{"formula": "CaMg2WO6", "sg": "P21/c", "xc": "r²SCAN", "density [g/cc]": 5.305, "mean NN distance [angstrom]": 1.971, "lattice parameter along the a axis [angstrom]": 5.344, "b-axis lattice constant [angstrom]": 5.486, "c [angstrom]": 9.501, "cell angle beta (conventional cell) [degrees]": 124.1}
{"formula": "Al4 Ga1 In1 N6", "sg": "#8", "case": "neutral Al-site vacancy (V_Al) (site 1 of 4), 24-atom cell", "xc": "GGA-PBEsol", "net spin magnetic moment per cell [μ_B]": 3, "largest local spin magnetic moment μ_spin [μ_B]": 0.479}